Compound; Symmetry; System; Method; Result
Hf5ZrC2P2; Amm2, #38; +3% biaxial strain in the (100) plane, other dimensions held; DFT-r2SCAN; "mean nearest-neighbour distance 2.380 Å; distance from carbon to the closest atom in its first coordination shell 2.256 Å; longest C bond length in the first coordination shell 2.350 Å"
C6H2Br4; P21/c; on the lattice of C6H2Cl4; rVV10; "mean nearest-neighbour distance 1.462 Å; average distance from the Br site to the atoms in its nearest-neighbour shell 1.907 Å"
Au3Ga3Se4Te2; Cm, #8; on the lattice of In3Ga3Se4Te2; r2SCAN+D3(BJ); "mean nearest-neighbour distance 2.479 Å; average distance from the Au site to its 4 nearest neighbors 2.765 Å"
Na2Ta2Se3S; P3m1, #156; +2% biaxial strain in the (0001) plane, other dimensions held; DFT-HSE06; "mean nearest-neighbour distance 2.667 Å; distance from selenium to the closest atom in its first coordination shell 2.616 Å; longest Se bond length in the first coordination shell 2.966 Å"